Computed values

| Compound | Space group | Case | Theory | Remark | Result |
|---|---|---|---|---|---|
| GeBiSbSe4 | I-4m2 | - | DFT-LDA | without LO-TO splitting | top zone-centre optical mode 136 cm^-1 |
| V4SSeTe6 | - | two-dimensional structure | r2SCAN+D3(BJ) | - | net magnetization 0.3 Bohr magnetons per atom |